compound, space group, method, remark, formation enthalpy [eV per atom]
RbAu3S2, C2/m, optB88-vdW, doubtful: it includes the strain energy of another functional's geometry, -0.38
CuAlAsCl, R3m, PET-OMat-S (machine-learned potential), -, -0.49
Li3SiC2, Imm2, PET-MAD-S 1.6 (machine-learned potential), -, 0.26
Zr6CN5, C2/m, optB88-vdW, doubtful: it includes the strain energy of another functional's geometry, -2.02